Calculated properties

PBEsol run on LiCd2InTe4 [I-42m, #121] finished: incompressibility = 32 GPa
HSE12 run on Be2Zn2TeSe3 [Pm, #6], ε_biax = +2% in the (100) plane, all other strains zero finished: calculated Eg = 2.55 eV
PBEsol run on TiRuAgPt [Pmmm] finished: atomic volume = 14.7 Å^3/atom
HISS run on beta-RbSiH3 finished: incompressibility = 11 GPa